Computed values

- AcSn5 (P6/mmm): r2SCAN density 7.83 g/cm^3, energy relative to competing phases 75 meV per atom, cohesive energy (E_coh) 3.56 eV/atom, DOS at the Fermi level 0.45 per eV per atom
- (131)-oriented ErCoGe2 surface (Cmcm): r2SCAN (remark: on (131), next to Co and Er) EFS(H2 dissociation, adjacent fragments, r²SCAN) -0.80 eV
- Y5Hf3N8 (R-3m): r2SCAN+rVV10 ΔHf -2.1 eV/atom
- La7Ga16TaO36 (P1): r2SCAN density 6.13 g/cm^3, energy relative to competing phases 94 meV per atom, cohesive energy (E_coh) 5.61 eV/atom
- Na2CdS2 (P3m1), gap: HSE06, wavelength: 589, thickness: 500: r2SCAN with independent particles and HSE06's gap spread of the absorption onset energy E_onset between polarisations 0.13 eV, absorption coefficient at 589 nm 0.89 per μm, photovoltaic efficiency limit for an absorber thickness of 500 nm 19.6 %, electronic contribution to the relative permittivity at the independent-particle level 4.60
- Lu7Ru2S2 (Imm2): HSE06 calculated band gap 0.0 eV
- Lu2WO6 (P2/c): HSE06 calculated band gap 4.7 eV
- Eu3PbO (Pm-3m), (100) surface: r2SCAN (remark: on the Eu2O side of (100), N next to Eu, H to Eu and O) r2SCAN E_act for NH3_ads dissociation 0.72 eV, r2SCAN activation energy for NH3 dissociation from the gas phase 0.16 eV, NH3 dissociation TS energy (r2SCAN) 0.162 eV
- NiCu2Zn5 (P4/mmm): r2SCAN+rVV10 weighted surface energy γ̄ (Wulff shape) 1.525 J/m², Wulff shape flatness 1, crystal elongation from the Wulff construction 1, sphericity Ψ of the equilibrium particle shape 0.93, E_f of a 5 nm nanoparticle 0.017 eV/atom
- (001)-oriented YZrNi2 surface (P21/m): RPA, on RPBE's structures CO adsorption energy (RPA) -1.92 eV
- InZr4N3 (P63/mmc): PBEsol ΔHf -1.6 eV/atom
- WSeS (P-3m1): optB88-vdW calculated difference between the minimum direct gap and the fundamental band gap of the freestanding monolayer 0.00 eV, ionisation energy of a free-standing layer 5.702 eV, work function difference ΔΦ between the two faces of a free-standing layer 0.72 eV, calculated bandgap difference ΔEg (isolated layer minus bulk crystal) 0.81 eV, total magnetic moment per area of an isolated single layer 0 μB per nm²